First-principles data

According to r2SCAN-L, a neutral N vacancy in TiCrN [P4/nmm] (24-atom cell) has a density of states within about 0.4 eV of the Fermi energy of 0.565 states/eV per atom.
According to GGA-PBEsol, a neutral vacant Nb site in AuNiNb₆ [#200] (supercell size: 32 atoms) has a density of states within about 0.4 eV of the Fermi energy of 1.084 states/eV per atom.
At the HSE03 level, a neutral Ge vacancy in Ru2GeSn [P4/mmm] (32-atom cell) shows a density of states within about 0.4 eV of the Fermi energy of 0.253 states/eV per atom.
According to GGA-PBEsol, Cu substituting for Pt (14-fold site) in Pt3NiAl4 [P4/mmm] (1 in 12) has a density of states within about 0.4 eV of the Fermi energy of 0.352 states/eV per atom.
According to r2SCAN+SOC, a neutral vacant vanadium site (site 1 of 4) in Mo₃V₈Hf [#156] (supercell size: 36 atoms) has a density of states within about 0.4 eV of the Fermi energy of 0.870 states/eV per atom.
At the vdW-DF-cx level, I substituting for Te (next to 3 Ca and 3 Y) in CaY2Te3 [P-3m1] (1 in 27) shows a density of states within about 0.4 eV of the Fermi energy of 0.418 states/eV per atom.
At the r2SCAN+D3(BJ) level, vanadium at the Ti position in Pt₂WTiSi₄ [#123] (1 out of 4) shows a density of states within about 0.4 eV of the Fermi energy of 0.446 states/eV per atom, an electron spin polarization in an energy window around EF of 3.61 %, a net magnetic moment of the simulation cell (spin only) of 1.997 μB and a maximum spin magnetic moment on a single atom of 1.448 μB.
According to HSE06, Mn substituting for Co in CoPdP [P4/nmm] (1 in 8) has a density of states within about 0.4 eV of the Fermi energy of 0.231 states/eV per atom.